DFT results

Formula, Space group, Method, Density [g/cm³], Mean distance to the nearest neighbour [Å], Lattice constant a [Å], Lattice constant b [Å], Lattice constant c [Å], Mean distance from the Hg site to its 4 nearest neighbours [Å]
Hg3S2Se, Imm2, PBEsol, 7.790, 2.561, 4.212, 12.65, 5.960, 2.582